Q: What does LDA give for SnGeBi2Sb2Te8 [C2/m, monoclinic] (remark: doubtful: it includes the strain energy of another functional's geometry)?
A: The energy of mixing from GeBiSbTe4 and SnBiSbTe4 in the C2/m structure is 4.106 meV/atom.